First-principles data

Task: estimate the GGA-PBEsol result for β-PbO2 (remark: doubtful: it includes the strain energy of another functional's geometry).
Answer: formation energy per atom -0.90 eV per atom
Experiment gives it a formation enthalpy of -66.3 kcal/mol (298 K).

Task: estimate the MACE-MPA-0 (machine-learned potential) result for Sr2AlTaO6 in P4/mmm (on the lattice of Ba2AlTaO6).
Answer: bulk elastic modulus 117 GPa

Task: estimate the GGA-PBE result for Ge3N4 in I-43d.
Answer: static εr 12.2
Experiment gives Ge3N4 (amorphous) a static permittivity of 8 (CVD film).

Task: estimate the PET-MAD-S 1.6 (machine-learned potential) result for InN in P-6m2.
Answer: formation energy per atom 0.41 eV per atom
Experimentally, InN (P63mc) has a formation enthalpy of -4.8 kcal/mol (298 K).

Q: What does GGA-PBE give for Al2Ga3ScAs6 in P3m1?
A: The V/N is 24.7 Å³ per atom.

Task: estimate the r²SCAN result for PtBi in P63/mmc (on the lattice of PtSn).
Answer: DOS near EF (about ±0.2 eV) 0.400 states/eV per atom and mean Fermi velocity ⟨vF⟩ 9.694 10⁵ m/s

Task: estimate the MACE-MPA-0+D3(BJ) (machine-learned potential) result for CsSb2Se4 in P-1 (+3% biaxial strain in the (001) plane, other dimensions held).
Answer: E_strain 7.877 meV/atom and average in-plane normal stress (+ tensile, − compressive) 1.230 GPa

Q: What does GGA-PBE give for Mo3P in I-42m?
A: The DOS near EF (about ±0.4 eV) is 0.667 states/eV per atom.

Q: What does r²SCAN give for Nb2Ta4N3 in Cm (+2% (001) biaxial strain, out-of-plane dimension fixed)?
A: The mean NN distance is 2.177 Å, the shortest Ta–X distance (X in the first shell) is 2.170 Å and the maximum first-shell bond length around tantalum is 2.190 Å.

Task: estimate the HSE result for In4Se3S in R3m (at 2 GPa).
Answer: computed E_gap 0.88 eV

Q: What does GGA-PBEsol give for a sheet of C?
A: The E_vac − EF is 4.31 eV.

Q: What does DFT-LDA give for a sheet of HfSSe?
A: The lowest zone-centre optic mode frequency (negative when imaginary) is 108.0 cm⁻¹.

Task: estimate the r²SCAN result for wurtzite GaSb.
Answer: V/N 28.8 Å³ per atom

Task: estimate the GGA-PBEsol result for AgCuK4P2 in C2/m ((100) in-plane biaxial strain of +1.5%).
Answer: maximum first-shell bond length around potassium 4.030 Å and out-of-plane strain normal to (100) -1.065 %

Task: estimate the revTPSS result for LaAl2B in P6222.
Answer: computed E_gap 0.00 eV

Task: estimate the rVV10 result for ReSnTe4 in P-6m2 (pressurized to 3 GPa).
Answer: V/N 27.7 Å³ per atom

Q: What does r2SCAN+rVV10 give for ordered Ge0.9Si0.1 in I-4m2?
A: The harmonic average of the effective mass of holes over crystal directions is 0.080 m0.

Task: estimate the HSE06@PBE result for Al3B5N8 in Pmm2 (pressurized to 2 GPa).
Answer: computed E_gap 4.93 eV

Q: What does GGA-PBE give for NiWO4 in P2/c (+2.4% uniaxial strain along [100])?
A: The net magnetization is 0.33 μB per atom.

Q: What does SevenNet-0 (machine-learned potential) give for Hf2PbCaO6 in Amm2?
A: The formation energy per atom is -2.99 eV per atom.

Task: estimate the PW91 result for rhombohedral GeSe.
Answer: Hill shear modulus 24.90 GPa, Hill Young's modulus EH 61.11 GPa, C11 98.11 GPa, C12 24.74 GPa and C13 22.57 GPa

Q: What does GGA-PBE give for AlVCSi in R3m?
A: The DOS near EF (about ±0.2 eV) is 0.408 states/eV per atom and the mean Fermi velocity ⟨vF⟩ is 4.066 10⁵ m/s.

Q: What does r²SCAN give for Al2Ga2CdMgO8 in Imm2 (under uniaxial strain of +2% in the [100] direction, other dimensions fixed)?
A: The electron effective mass is 0.30 m0.

Task: estimate the SCAN result for Sn2Ni3Pd3 in Pmm2 (remark: doubtful: it includes the strain energy of another functional's geometry).
Answer: formation energy per atom -0.25 eV per atom

Task: estimate the GGA-PBEsol result for 2H-AlCuO2.
Answer: lowest zone-centre optic mode frequency (negative when imaginary) 72.53 cm⁻¹

Q: What does r²SCAN give for NbP in I4_1md ((001) in-plane biaxial strain of -1%)?
A: The V/N is 15.8 Å³ per atom.

Q: What does PBE+D4 give for Sr2NBr in R-3m?
A: The formation energy per atom is -1.44 eV per atom.

Task: estimate the MACE-MPA-0 (machine-learned potential) result for Al2GaIn2P5 in Cm (+2.25% (100) biaxial strain, out-of-plane dimension fixed).
Answer: E_strain 13.60 meV/atom and average in-plane normal stress (+ tensile, − compressive) 4.004 GPa

Q: What does DFT-LDA give for Al2CuCo in P4/mmm (remark: doubtful: it includes the strain energy of another functional's geometry)?
A: The formation energy per atom is -0.44 eV per atom.

Q: What does DFT-LDA give for YP2 in P6/mmm?
A: The formation energy per atom is -0.85 eV per atom.

Task: estimate the PW91 result for CuAgCo in P3m1 (remark: not the ground state).
Answer: net magnetization 0.51 μB per atom

Q: What does GGA-PBEsol give for YB3O6 in Ibam ((100) in-plane biaxial strain of -2.4%)?
A: The harmonic average of the effective mass of holes over crystal directions is 2.916 m0, the E_strain is 15.18 meV/atom and the average in-plane normal stress (+ tensile, − compressive) is -10.88 GPa.